CuInSn (No. 216), -1% [100] uniaxial strain | GGA-PBEsol | calculated electronic band gap: 0.00 eV
Na2CdGeSe2Te2 (No. 42) | HSE06 hybrid DFT | calculated electronic band gap: 0.94 eV
C22H24S2 (No. 2), P = 2 GPa | HSEsol | calculated electronic band gap: 3.26 eV
K2SrCd2Te4 (No. 12), -2.4% equibiaxial strain in (010) | HSE06 hybrid DFT | calculated electronic band gap: 1.95 eV
C4H10NO5Re (No. 29), P = 1 GPa | rVV10 | calculated electronic band gap: 3.60 eV
MgCo2AsP (No. 42), I4mm ordering | TM | calculated electronic band gap: 0.00 eV
RbLiCoSe2 (No. 119), constrained to the RbLiCdSe2 lattice | HSE06 hybrid DFT (remark: doubtful) | calculated electronic band gap: 2.05 eV
Al2VCr2N5 (No. 160), constrained to the Hf2VCr2N5 lattice | PBEsol+DMFT | calculated electronic band gap: 0.00 eV
GeSb (No. 53), constrained to the SnSb lattice | r2SCAN meta-GGA | calculated electronic band gap: 0.00 eV
Hf4CrC2N3 (No. 107) | AM05 (remark: not the ground state) | calculated electronic band gap: 0.00 eV
Sr2BaNbO6 (No. 12) | GGA-PBEsol | calculated electronic band gap: 0.00 eV
H2AlCl5 (No. 1) | RS-DDH | calculated electronic band gap: 8.97 eV
MoPtCo (No. 11) | HSEsol | calculated electronic band gap: 0.00 eV
Sr3PSb (No. 59) | GLLB-SC | calculated electronic band gap: 2.11 eV
Cs2TlAlCl6 (No. 225), -1.5% equibiaxial strain in (111) | GLLB-SC | calculated electronic band gap: 6.30 eV
rhombohedral UCdO4 | HSE06 hybrid DFT | calculated electronic band gap: 3.54 eV